compound; case; functional; remark; core-level O 1s binding-energy shift (relative to its element's mean in the defect-free film) [eV]
amorphous InGaZnO4 (cooled at 270 K/ps); O atom (neighbours Ga at 1.90 Å (which has 5 O), Ga at 2.04 Å (5 O), In at 2.12 Å (6 O), In at 2.30 Å (6 O)), defect-free, quenched sample 7; r2SCAN ΔSCF; "not checked against measurements; a learned potential made the glass"; 0.00